compound & functional & remark & energy to add 3 monolayers together from the unstrained bulk metal, per cell with one atom in each [eV] \\
\hline
pseudomorphic Co on Al(110) & PBEsol & the same calculation in r2SCAN+rVV10 missed its lab check on wetting; two layers have merged into one denser, buckled layer; a layer relaxed to another structure in this method; includes a change of the substrate itself; a form with a torn or sheared substrate is lower & 0.41 \\